Calculated properties

With PBE, we obtain for the niobium vanadium oxide NbVO$_{5}$ in Pmn2$_{1}$, orthorhombic a volume of 13.6 Å³ per atom.

Calculations on the (001) surface of CoNiSi in Pnma (10.5 Å film) with PBEsol yield a work function of 4.74 eV.